Calculated properties

| Formula | System | Theory | Remark | Reverse activation barrier from the separately adsorbed products [eV] |
|---|---|---|---|---|
| dissociation of adsorbed Mo(C6H6) into adsorbed Mo and adsorbed C6H6 on the Mo(110) surface at an initial oxygen coverage of 10.7 atoms/nm² | 1.12 nm² cell | RPBE//rev-vdW-DF2 | the layer rearranges into a higher form than its reference, and a lower one may exist; the layer has a lower arrangement that the search missed; only an estimate, as no saddle converged | 0.50 |